DFT results

Compound	Space group	Case	Theory	Remark	V/N [Å^3/atom]
Ag10SiGe	Imm2, No. 44	-	DFT (PBEsol)	-	16.5
SnPt2Se6	P-3m1, No. 164	biaxially strained by +1% in the (0001) plane	r2SCAN+D3(BJ)+SOC	-	22.9
LiSi2Sb3	Imm2, No. 44	-	SevenNet-l3i5 (machine-learned potential)	-	27.8
YGaSi2	P4/mmm, No. 123	-	hybrid DFT (HSE06)	-	18.2
SnGe7C4	P3m1, No. 156	+0.5% uniaxial strain parallel to [11-20]	DFT (PBEsol)	-	15.9
HfZrMn4	F-43m, No. 216	-	DFT (r2SCAN)	doubtful	14.5
Ta3CN2	Amm2, No. 38	-	hybrid DFT (HSE06)	-	11.5
Ag2HgSnS4	I-42m, No. 121	-1% uniaxial strain parallel to [001]	vdW-DF2	-	27.8
Pt2IrSi3	P4/mmm, No. 123	-	hybrid DFT (HSE06)	-	13.9
ScInN2	R-3m, No. 166	at 8 GPa	PET-MAD-S 1.6 (machine-learned potential)	-	11.5
VMo3Cu4Al4	I4mm, No. 107	at 16 GPa	DFT (r2SCAN)	-	12.8
Ga4PAsSb2	Pmm2	-	DFT (r2SCAN)	-	25.0